Simulation summary

According to r2SCAN meta-GGA, intermetallic HfTaCo$_2$ (space group #225) has a maximum local magnetic moment of 1.53 Bohr magnetons, a saturation magnetisation μ_0M_s of 0.56 T, an absolute value of the spin polarization at E$_F$ of 76 % and a ferromagnetic stabilization energy relative to the lowest competing magnetic order of 16.9 meV per magnetic atom.

At the r2SCAN meta-GGA level, intermetallic UFeAl (space group #189) shows a V/N of 17.3 A^3/atom.